Computed values

Crystal & Space group & Theory & Remark & Total-energy difference E − E_P213 [meV per atom] \\
\hline
fluorite-type silica & No. 225 & LAK & doubtful: it includes the strain energy of another functional's geometry & 1458 \\
CoSi & Pmmn & TPSS & doubtful: it includes the strain energy of another functional's geometry & 195.7 \\